DFT results

| compound | space group | case | theory | remark | E<sub>rel</sub> (reference: C2 ordering, 50% unlike pairs) [meV/atom] |
|---|---|---|---|---|---|
| Cu2Ga2S3Se | C2 | C2 order with 42% unlike pairs | HSEsol | doubtful: it includes the strain energy of another functional's geometry | 3.578 |